Simulation summary

| Crystal | Space group | Case | Theory | Remark | Equilibrium E_a for Nb-vacancy-assisted diffusion from the ground-state site, Nb-rich [eV] | Equilibrium activation energy Q for diffusion via Nb vacancies in the N-rich limit, measured from its lowest-energy site [eV] |
|---|---|---|---|---|---|---|
| Nb4N3 | I4/mmm | Cr in solid solution, rich limits set by the pure elements or spontaneous vacancies, ignoring other compounds | DFT-r2SCAN | this method missed its lab check | 4.94 | 3.31 |